Calculated properties

When AlInGa2S6 (space group R3) is calculated with HSE06, the calculated E_gap is 2.16 eV.